## rhombohedral titanium indium sulfide (Ti2InS) (No. 160), (11-20) surface, 8.4 Å thick
GGA-PBEsol results
surface energy γ: 1.44 J/m2